- tetragonal Ta₂Si (tantalum silicide) in I4/mcm, no. 140: PBEsol formation energy per atom -0.61 eV atom⁻¹; vs experimental value: formation enthalpy -127 kJ/mol (298 K)
- hexagonal V₅Si₂N₈ in P6̄m2, no. 187: r²SCAN formation energy per atom -1.23 eV atom⁻¹